Simulation summary

## HfZrO4 [P21], Ta on Hf's site, an ordered alloy
r²SCAN results
shortest Ta–O bond length, q = -3: 1.99 Å
tantalum displacement from the lattice site in the -3 charge state: 0.60 Å